Computed values

compound	system	functional	remark	result
amorphous InGaZnO4	In atom (bonded to 5 O; 3.30 Å from the defect) at interstitial H (charge -1; as H on metal; nearest metals In at 1.8 Å, In at 2.0 Å, Ga at 3.0 Å, Ga at 3.0 Å and In at 3.1 Å)	HSE06 on r²SCAN geometries	such values missed their lab check, which had only other elements; a learned potential made the glass; usually not the lowest form at this charge; includes a lasting rearrangement of the glass	nuclear quadrupole interaction constant C_Q(¹¹⁵In) -263 MHz
amorphous phase of In-Ga-Zn-O with 4:2:3 cation stoichiometry	In atom (bonded to 5 O; 3.59 Å from the defect) at an O vacancy holding one H (charge +1; as H on metal; the missing O was bonded to 2 In and 1 Zn; nearest metals In at 2.0 Å, Zn at 2.1 Å, In at 2.1 Å, Ga at 3.5 Å and In at 3.5 Å)	DFT-r2SCAN	such values missed their lab check, which had only other elements; a learned potential made the glass	nuclear quadrupole interaction constant C_Q(¹¹⁵In) -162 MHz; EFG tensor asymmetry 0.59